| crystal | symmetry | functional | result |
|---|---|---|---|
| Co₇Ga₃ | C2/m | r²SCAN | bulk modulus K 184 GPa |
| Co₃Cu | R3̄m | r2SCAN with spin–orbit coupling | spin magnetization 1.42 T |
| C₁₈H₁₆AuCl₂N₂P | P1̄ | r2SCAN+rVV10 | N 2p orbital occupancy per atom 3.7; nitrogen 2p band centre (filled states only, valence band top at zero) -4.89 eV; H 1s orbital occupancy per atom 0.7; hydrogen 1s band centre (filled states only, valence band top at zero) -6.41 eV; Au 5d orbital occupancy per atom 9.6; gold 5d band centre (filled states only, valence band top at zero) -2.83 eV |
| Li7P3S11 | P-1 | r²SCAN | ⟨q_Bader⟩(Li) 0.90 e; ⟨q_Bader⟩(P) 1.60 e; ⟨q_Bader⟩(S) -1.01 e |
| Sc₆PTe₃S₂ | C2/m | r²SCAN | λ_dip (reflectance) 450 nm; reflectivity at the dip wavelength 25 % |
| YNi₅Zn₇ | Imm2 | r²SCAN | ε2^inter(0.5 eV) 104; ε2^inter(0.75 eV) 54; ε2^inter(1 eV) 39; ε2^inter(1.25 eV) 26; ε2^inter(1.5 eV) 22; ε2^inter(2 eV) 18 |
| Ba₂CrF₆ | Cmce | r2SCAN+U | magnetic moment 0.4 Bohr magnetons per atom |
| La4TeSeS2 | P2/m | r2SCAN+rVV10 | shear modulus 37.4 GPa; tensile modulus 96.1 GPa; Poisson's ratio ν 0.29; ρ_calc 6.12 g cm⁻³; bulk modulus (K) 74.9 GPa; universal anisotropy factor AU 2.5 |